Simulation summary

r2SCAN + spin-orbit coupling run on ordered Mg0.5Hg0.5S (P-4m2, No. 115), hole transport finished: Seebeck coefficient (1e+18 cm⁻³ doping, 900 K) = 765 μV K⁻¹, Seebeck coefficient (1e+19 cm⁻³ doping, 900 K) = 567 μV K⁻¹, Seebeck coefficient (1e+20 cm⁻³ doping, 900 K) = 371 μV K⁻¹, Seebeck coefficient (1e+21 cm⁻³ doping, 900 K) = 192 μV K⁻¹
HSE06 + spin-orbit coupling run on barite-type barium chromate, free carriers (electrons) (remark: The electrons are so heavy that they may hop rather than move in bands, which the calculation assumes) finished: Seebeck coefficient (1e+18 cm⁻³ doping, 900 K) = -877 μV K⁻¹, Seebeck coefficient (1e+19 cm⁻³ doping, 900 K) = -679 μV K⁻¹, Seebeck coefficient (1e+20 cm⁻³ doping, 900 K) = -480 μV K⁻¹, Seebeck coefficient (1e+21 cm⁻³ doping, 900 K) = -281 μV K⁻¹
r2SCAN + spin-orbit coupling run on LaSeF (P-6m2), electrons finished: Seebeck coefficient (1e+18 cm⁻³ doping, 900 K) = -526 μV K⁻¹, Seebeck coefficient (1e+19 cm⁻³ doping, 900 K) = -330 μV K⁻¹, Seebeck coefficient (1e+20 cm⁻³ doping, 900 K) = -152 μV K⁻¹
HSE06 + spin-orbit coupling run on CsAl(NH2)4 (P4/n, No. 85), free carriers (electrons) finished: Seebeck coefficient (1e+18 cm⁻³ doping, 900 K) = -522 μV K⁻¹, Seebeck coefficient (1e+19 cm⁻³ doping, 900 K) = -325 μV K⁻¹, Seebeck coefficient (1e+20 cm⁻³ doping, 900 K) = -146 μV K⁻¹